Formula & Case & Method & Remark & Distance from Ga to its nearest bonded N neighbour [Å] & Maximum bond distance r$_{max}$(Ga–N) [Å] & d(Ga–O_surf) [Å] & z coordinate relative to the highest non-hydrogen atom of the slab without adsorbate [Å] \\
\hline
hydroxylated α-cristobalite SiO$_2$(101) (single silanols, 4.9 OH/nm²) & Ga atom (bonded to 3 N, and to O of the surface) of intact adsorbed Ga(NMe2)3, coverage 0.61 per nm² & r²SCAN+rVV10 & at best metastable, as a reacted form is lower & 1.88 & 1.90 & 2.08 & 1.8 \\